Task: estimate the r2SCAN molecular dynamics result for the recoil ejection of Br from the surface of hydroxylated monoclinic HfO2(001), with 7.6 bridging OH per nm², then modified (OH replaced by Br: 3.8 per nm²) (kick along the outward normal to the Br atom, which has 2 Br-Hf bonds to the surface and lies 0.87 Å below the highest atom, 1.06 nm² cell at 0 K) (remark: not checked against measurements).
Answer: estimated final outward KE of ejected Br following a recoil of 7.933 eV 1.98 eV